PBEsol ΔSCF on r2SCAN+rVV10 geometries gives a C atom (in a molecule with no bond to the surface; bonded to 2 H, C and Ga; one of 3 alike) of intact adsorbed GaEt3 on amorphous SiO2 with 4.1 OH per nm² (coverage 0.69 per nm²) (remark: not checked against measurements; one small patch, and a learned potential made the glass; the surface is metastable, as it has a lower form) a core-level C 1s binding-energy shift (relative to C bonded to 2 H, C and Ga in gaseous GaEt3) of -1.33 eV.